Simulation summary

DFT-r2SCAN predicts that Al2 B2 N1 P3 (P3m1) (+1% strain along the [112̄0] axis, no transverse cell relaxation) has a mean nearest-neighbor separation of 1.950 Å, a d_min(B–first shell) of 1.589 Å and a longest B bond length in the first coordination shell of 2.031 Å. DFT-r2SCAN predicts that B4 Cr3 W1 (Pc) (ε_biax = +2.4% in the (001) plane, all other strains zero) has a mean nearest-neighbor separation of 2.025 Å, a d_min(W–first shell) of 2.255 Å and a longest W bond length in the first coordination shell of 2.341 Å. DFT-HSE06 predicts that AuInGeSe4 (I-4) (on the lattice of AgInGeSe4) has a mean nearest-neighbor separation of 2.455 Å and a mean distance between the gold site and the 4 closest atoms of 2.647 Å. DFT-PBEsol predicts that WRu2Zn (P4/mmm) (on the lattice of WCo2Zn) has a mean nearest-neighbor separation of 2.499 Å and a mean distance between the ruthenium site and the 12 closest atoms of 2.581 Å. DFT-r2SCAN predicts that Mo1 Nb3 W4 (P4/mmm) (-3% strain along the [110] axis, no transverse cell relaxation) has a mean nearest-neighbor separation of 2.717 Å, a d_min(Mo–first shell) of 2.696 Å and a longest Mo bond length in the first coordination shell of 2.752 Å. DFT-HSE06 gives cubic perovskite TlNiF₃ (ε_biax = +2% in the (110) plane, all other strains zero) a mean nearest-neighbor separation of 2.250 Å, a d_min(Ni–first shell) of 2.079 Å and a longest Ni bond length in the first coordination shell of 2.100 Å. DFT-r2SCAN predicts that Al2 B2 Bi1 In1 Sb4 (Imm2) (sheared by +1.5% between the [001] and [100] axes) has a mean nearest-neighbor separation of 2.466 Å, a d_min(Bi–first shell) of 2.699 Å and a longest Bi bond length in the first coordination shell of 2.827 Å. DFT-r2SCAN gives Hg1 S4 Zn3 (P3m1) (ε_biax = +2% in the (0001) plane, all other strains zero) a mean nearest-neighbor separation of 2.376 Å, a d_min(S–first shell) of 2.335 Å and a longest S bond length in the first coordination shell of 2.548 Å.